Calculated properties

gas-phase reaction Sn(NH2)2(NMe2)2 → Sn(NH2)2(NMe2) + NMe2 / PBE0-D3(BJ) / Sn-L bond length in the reactant (L = leaving ligand, bound through N): 2.018 angstrom / sum of Wiberg-Mayer bond orders to the leaving ligand: 0.78 / relaxed force constant of the breaking bond: 266 N/m / net Bader charge on the leaving group in the reactant: -0.55 e / electronic dissociation energy to frozen fragments: 265 kJ mol⁻¹
gas-phase reaction Sn(NMe2)3(OH) → Sn(NMe2)2(OH) + NMe2 / PBE0-D3(BJ) / Sn-L bond length in the reactant (L = leaving ligand, bound through N): 2.021 angstrom / sum of Wiberg-Mayer bond orders to the leaving ligand: 0.77 / relaxed force constant of the breaking bond: 257 N/m / net Bader charge on the leaving group in the reactant: -0.54 e / electronic dissociation energy to frozen fragments: 247 kJ mol⁻¹
the gas-phase reaction Sn(NMe2)2 → Sn(NMe2) + NMe2 / PBE0-D3(BJ) / Sn-L bond length in the reactant (L = leaving ligand, bound through N): 2.044 angstrom / sum of Wiberg-Mayer bond orders to the leaving ligand: 0.98 / relaxed force constant of the breaking bond: 270 N/m / net Bader charge on the leaving group in the reactant: -0.54 e / electronic dissociation energy to frozen fragments: 253 kJ mol⁻¹
the gas-phase reaction SnF4(py) → SnF4 + pyridine, py: pyridine / PBE0-D3(BJ) / Sn-L bond length in the reactant (L = leaving ligand, bound through N): 2.247 angstrom / sum of Wiberg-Mayer bond orders to the leaving ligand: 0.41 / relaxed force constant of the breaking bond: 116 N/m / net Bader charge on the leaving group in the reactant: 0.19 e / electronic dissociation energy to frozen fragments: 184 kJ mol⁻¹